First-principles data

With AMSET without the carriers' screening of phonons (r2SCAN's bands fitted to HSE06's, with spin-orbit coupling), we obtain for CuSbTe$_2$ (space group Pnma, No. 62) (temperature: 600, bands: hse06, carriers: holes, doping: 19) a Seebeck coefficient calculated with AMSET at 600 K and a hole concentration of 10¹⁹ cm⁻³ of 424 μV/K, a p-type PF_max (AMSET, 600 K) of 14.5 μW/(cm K²), a peak thermoelectric power factor (PF) for holes along the most favorable axis calculated with AMSET at 600 K of 28.8 μW/(cm K²), a p-type power factor anisotropy at 600 K (AMSET, best-axis peak over worst-axis value at the same doping) of 6.8 and a peak p-type ZT at 600 K with an assumed lattice thermal conductivity of 0.58.

With r2SCANh, we obtain for Cs4NaLu3Ta2O12 (space group P21212) a net magnetic moment μ of 0.00 μ_B/atom.

With r2SCAN+U, we obtain for a (10$\bar{1}$1)-oriented surface of 9R-BaMnO$_3$ an E$_{surf}$ of 0.87 J m-2.

Calculations on BaBi$_3$O$_4$SeI (space group Pmn2$_1$, No. 31) with r²SCAN yield a density of 7.51 g/cm^3, a ΔE vs. competing phases of 23 meV/atom and a cohesive energy per atom of 3.90 eV atom⁻¹.

Calculations on Ga$_2$Ge$_2$O$_7$ (space group P2/m, No. 10) with r²SCAN yield a net magnetic moment μ of 0.00 μ_B/atom.

With HSE06, we obtain for LaTa3O6 (space group P6322) (temperature: 300) a κ$_L$ along c at 300 K (HSE06, phonon BTE) of 8.02 W/(m K).

Calculations on the (31-2) surface of Sn4SbPTe4 (space group C2/m) with r²SCAN yield an ionization energy of 4.25 eV.

With r2SCAN+U, we obtain for NiNbSbO6 (space group P-421m) a minimum optical vibrational frequency of 43 1/cm.

With r2SCAN+U, we obtain for CsNiO2 (space group Cmce) a cell volume per atom of 18.9 Å^3/atom.

With strained cells' stresses (r2SCAN), we obtain for LiMoO$_2$ (space group P$\bar{1}$, No. 2) a longitudinal modulus used as AMSET input of 304 GPa.

Calculations on Sc$_3$AsSe (space group P2$_1$/m, No. 11) with r²SCAN yield a current spin polarization P (majority minus minority) of 0.00 %, a minimum directional plasma frequency of 1.80 eV, a highest Drude plasma frequency along any direction of 2.45 eV, a ρ$_{0λ}$ of 30.5 10⁻¹⁶ Ω m², a ρλ along the best axis of 23.7 10⁻¹⁶ Ω m² and a resistivity × electron MFP, worst axis of 42.8 10⁻¹⁶ Ω m².

Calculations on HfVCo (space group Imma, No. 74) with a learned potential, quasi-harmonic to first order, on a structure that the potential relaxed and DFT didn't yield an average linear thermal expansion coefficient at 300 K (machine-learning potential) of 8.0 ppm/K, a linear thermal expansivity α averaged over 300–1000 K with a machine-learned force field of 8.4 ppm/K, a Grüneisen γ (300 K, ML potential) of 1.52, a thermal pressure coefficient at 300 K from a machine-learning potential of 3.96 MPa/K, an a-axis CTE at 300 K (MLIP) of 6.2 ppm/K and a linear thermal expansivity parallel to b at T = 300 K (machine-learned force field) of 8.8 ppm/K.

Calculations on GaP with HSE06+D3 yield a net magnetic moment μ of 0.00 μ_B/atom.

With HSE06, we obtain for HfMo6S8 (space group R-3) a calculated E$_g$ of 0.90 eV.

Calculations on Cs2S2O6 (space group P63mc) with r2SCAN+rVV10 yield a bulk elastic modulus of 19 GPa. Measurements on Cs2S2O6 (hexagonal) find a bulk modulus of 14.97 GPa (293 K, adiabatic, Hill average of single-crystal constants, optical).

Calculations on AgInSiTe$_4$ (space group I$\bar{4}$, No. 82) (temperature: 900, carriers: electrons, doping: 19) with r2SCAN's bands with HSE06's correction to the gap (with spin-orbit coupling) yield a calculated fundamental gap including spin–orbit effects of 1.65 eV.

Calculations on LiAlP2S6 (space group R3) with HSE06+D3 yield a calculated E$_g$ of 3.70 eV.

With r²SCAN, we obtain for Cu$_5$Be$_2$Si$_2$BS$_{10}$ (space group I$\bar{4}$, No. 82) a formation enthalpy of -0.66 eV atom⁻¹.

With r²SCAN, we obtain for MgAl$_2$O$_4$ (space group R$\bar{3}$, No. 148) a bulk elastic modulus of 140 GPa. In experiments on MgAl2O4 (spinel, Fd-3m), the bulk modulus is 194 GPa (K' fixed at 4, high-pressure X-ray diffraction).

With r²SCAN, we obtain for Ti$_6$InSb (space group Pm$\bar{3}$, No. 200) a formation enthalpy of -0.32 eV atom⁻¹.

With Boltzmann equation in PET-MAD, on a structure that the potential relaxed and DFT didn't, we obtain for PtS (space group P4$_2$/mmc, No. 131) (temperature: 300) a mean LTC at 300 K (phonon Boltzmann equation, machine-learned force field) of 59.95 W/(m K), a largest principal value of the lattice thermal conductivity tensor at 300 K (machine learning interatomic potential, phonon BTE) of 62.73 W/(m K), a lowest principal lattice thermal conductivity (LTC) at 300 K from a phonon BTE calculation with a machine learning potential (MLP) of 54.39 W/(m K), a ratio of largest to smallest principal lattice thermal conductivity at 300 K from the phonon Boltzmann equation with a machine-learnt potential of 1.15, a mean lattice contribution to the thermal conductivity at 300 K with all elements monoisotopic (Boltzmann equation, machine-learnt potential) of 62.23 W/(m K) and an average phonon linewidth-to-frequency ratio at 300 K from the Boltzmann transport equation with a machine-learned interatomic potential of 0.30 %.

Calculations on BaPt$_2$Cu (space group R$\bar{3}$m, No. 166) with r²SCAN yield a cell volume per atom of 23.6 Å^3/atom.

With r²SCAN, we obtain for a (110)-oriented surface of MnFeCo$_2$ (space group Fm$\bar{3}$m, No. 225) a WF of 4.71 eV.

With Boltzmann equation in PET-MAD, on a structure that the potential relaxed and DFT didn't, we obtain for ZnGaSi$_5$As$_3$ (space group Imm2, No. 44) (temperature: 300) a mean LTC at 300 K (phonon Boltzmann equation, machine-learned force field) of 18.76 W/(m K), a largest principal value of the lattice thermal conductivity tensor at 300 K (machine learning interatomic potential, phonon BTE) of 23.38 W/(m K), a lowest principal lattice thermal conductivity (LTC) at 300 K from a phonon BTE calculation with a machine learning potential (MLP) of 10.00 W/(m K), a ratio of largest to smallest principal lattice thermal conductivity at 300 K from the phonon Boltzmann equation with a machine-learnt potential of 2.34, a mean lattice contribution to the thermal conductivity at 300 K with all elements monoisotopic (Boltzmann equation, machine-learnt potential) of 19.29 W/(m K) and an average phonon linewidth-to-frequency ratio at 300 K from the Boltzmann transport equation with a machine-learned interatomic potential of 0.52 %.

Calculations on MnFe$_2$O$_5$ (space group Cc, No. 9) with PBEsol+DMFT at 600 K with no U on the anions yield a DMFT absorption onset (α = 5 μm⁻¹) in the insulating state of 1.2 eV, an absorption coefficient at a wavelength of 633 nm from dynamical mean-field theory of 16.3 per μm, a reflectivity at 633 nm (DMFT) of 22 %, an E$_g$ (paramagnetic, DMFT optics) of 1.0 eV and a solar absorptance α$_s$ of a 200 nm thick film (DMFT) of 74 %.

With SCAN, we obtain for LiCrN2 (space group I-42d) a density of 3.32 g/cm^3 and a D(E$_F$) of 0.23 per eV per atom.

With r2SCAN+rVV10, we obtain for half-Heusler HfRhBi a bulk elastic modulus of 144 GPa.

With r²SCAN, we obtain for ReB (space group P$\bar{6}$m2, No. 187) a cell volume per atom of 10.6 Å^3/atom.

With r2SCAN with independent particles and HSE06's gap, at 589 nm, we obtain for CaIn$_2$O$_4$ (space group Fd$\bar{3}$m, No. 227) (gap: HSE06, wavelength: 589, thickness: 500) a refractive index n at 589 nm (below the direct band gap) of 1.92 and a Δn at 589 nm (for hν < direct E$_g$) of 0.000.

Calculations on the (10-10) surface of BaMgO2 (space group P3121) with r²SCAN yield an E$_{surf}$ of 1.05 J m-2.

Calculations on a (301)-oriented surface of SeO$_2$ (space group P4$_1$2$_1$2, No. 92) with r2SCAN+rVV10 yield an E$_{surf}$ of 0.30 J m-2.

With r²SCAN, we obtain for LiMo$_3$N$_4$ (space group Pc, No. 7) an elastic shear modulus of 180 GPa and an elastic modulus (E) of 442 GPa.